First-principles data

[PET-OMAD-S (machine-learned potential)] monoclinic ordered La4PtSeTe0.5S1.5 [C2/m, No. 12], biaxially strained by -0.75% in the (100) plane: energy relative to the unstrained cell = 1.622 meV/atom, mean in-plane stress, positive in tension = -1.253 GPa
[PET-OMat-S (machine-learned potential)] orthorhombic intermetallic SrCaPb [Pnma, No. 62], shear strain of +2.4% between the [010] and [001] directions: energy relative to the unstrained cell = 1.348 meV/atom, shear stress = 0.493 GPa
[r2SCAN] orthorhombic barium gold bismuth phosphide Ba4Au2BiP [Pmmm, No. 47], shear strain of +1.12% between the [001] and [010] directions: energy relative to the unstrained cell = 0.220 meV/atom, shear stress = 0.185 GPa
[MACE-MPA-0 (machine-learned potential)] cubic BaSrCrSnO6 [F-43m, No. 216], biaxially strained by +3% in the (001) plane: energy relative to the unstrained cell = 10.28 meV/atom, mean in-plane stress, positive in tension = 5.000 GPa